When ZrS₃ (zirconium trisulfide) (P2₁/m) ((001) plane strained biaxially by -1%) is calculated with r²SCAN+D3(BJ) (remark: without LO-TO splitting), the highest Γ-point phonon frequency is 539 cm⁻¹. In experiments on unstrained ZrS3 (P21/m), the highest zone-centre phonon is 529 cm⁻¹ (298 K, Ag mode, Raman). When hcp Co (P63/mmc) (+2.4% biaxial strain in the (0001) plane) is calculated with EAM (force field), the elastic strain energy is 13.40 meV per atom and the average of the two in-plane principal stresses (tension taken as positive) is 7.518 GPa. When OsSb₂ (osmium diantimonide) (Pnnm) is calculated with GGA-PBE (remark: doubtful), the average high-frequency dielectric constant is 21.87. We ran HSE on ordered Cd₀.₅Zn₀.₅O (P4̄m2) ((001) plane strained biaxially by -2.4%) and found that its calculated E_gap is 1.41 eV.